1. Mn$_2$Ag$_2$AsS$_6$ (space group C2/m, #12), ferromagnetic (100) planes stacked antiferromagnetically: HSE06 net spin moment 0.00 μB/atom